r²SCAN run on ordered In₀.₂₅Al₀.₂₅Ga₀.₅P₀.₇₅As₀.₂₅ (Pm, No. 6) finished: electron band mass = 0.12 mₑ
r²SCAN run on SnCaP₂O₈ (C2/m, No. 12), Sb-on-Sn substitution (SbSn), 1-in-4 replacement finished: total magnetization of the cell = 1 μB, largest local magnetic moment (spin contribution) = 0.228 μB
GGA-PBEsol run on Nb₂CN (P3m1, No. 156) finished: mean atomic volume = 11.0 Å³/atom
GGA-PBEsol run on In3Ga2P4Sb (Cm), (010) surface, 6.2 Å film finished: γ_surf = 0.71 J/m²
r²SCAN run on SnHfSrRaO₆ (F4̄3m, No. 216), Bi-on-Hf substitution (BiHf), 1-in-4 replacement finished: unit-cell parameter a = 8.341 Å, mean distance between the dopant and its 6 nearest neighbours = 2.159 Å, change in cell volume per atom = 2.120 %
r2SCAN+rVV10 run on Mg4Rh2Ag3 (P-3m1) finished: DOS within ~0.4 eV of E_F = 0.292 states/eV per atom
optB88-vdW run on Bi₃Te₄, ultrathin sheet (remark: doubtful) finished: DOS within ~0.4 eV of E_F = 0.435 states/eV per atom
r2SCAN+SOC run on Sc2S3 (Fddd), Sn substituting for Sc (site 2 of 2), 1 in 16 (remark: doubtful: it includes the strain energy of another functional's geometry) finished: substitutional energy = 5.07 eV
r²SCAN run on Al₄CuCo₂Ru (I4/mmm, No. 139), (100) facet, 7.9 Å thick film finished: mean NN distance = 2.463 Å, distance between the top and bottom atomic planes of the slab = 6.102 Å, minimum interatomic distance = 2.404 Å
GGA-PBEsol run on ordered Pb₄SnSe₃Te₀.₅S₁.₅ (Pm, No. 6) finished: mean atomic volume = 27.7 Å³/atom
r²SCAN run on SnPtSe, thin film exposing the (100) face, about 9 Å thick, with germanium in place of the outermost tin finished: conduction band minimum below the vacuum level = 4.81 eV
LDA run on Sn₂In₃Mg, thin film exposing the (010) face, roughly 14 angstroms thick, using the ordered phase's crystallographic axes, outermost tin atoms replaced by germanium (remark: doubtful) finished: DOS within ~0.2 eV of E_F = 0.459 states/eV per atom
EAM (force field) run on Ti2Co3Cu3 (Fmmm) (remark: doubtful: it relaxed to a cell whose proportions differ from the given one's by over 8%) finished: G_H = 41.65 GPa, E_VRH = 112.0 GPa, highest Gamma-point phonon wavenumber of the calculated cell = 327.7 cm-1, energy relative to the composition-weighted average of TiCu₃ and TiCo₃ in their Pm3̄m forms = 5.855 meV atom⁻¹, Poisson's ratio from the Hill-averaged bulk and shear moduli = 0.344, polycrystalline P-wave velocity = 4.838 km s⁻¹
SevenNet-l3i5 (machine-learned potential) run on Ga₂Sr₃O₆ (I4/mmm, No. 139) finished: ΔE_f = -2.40 eV/atom
r²SCAN run on NiPt₄Sr₂Ge₃ (P4̄m2, No. 115), neutral Ni on the Pt site (NiPt) (site 3 of 3), supercell size: 30 atoms, reference: pure elements finished: defect formation energy = 1.05 eV
GGA-PBEsol run on HfPd2P2 (P-3m1), (11-20) surface, 7.8 Å film finished: DOS within ~0.2 eV of E_F = 0.556 states/eV per atom